Computed values

[rev-vdW-DF2] WO2Cl2* on Si-terminated tetragonal WSi2(112) with Cl* preadsorbed at 8.0 nm⁻², lateral cell area: 1.24 nm² (remark: the surface itself rearranges; the layer rearranges into a higher form than its reference, and a lower one may exist; an adsorbed state may be short-lived; the layer has a lower arrangement that the search missed; may include a further rebuilding of the surface): longest W-O bond length within the adsorbate = 2.13 Å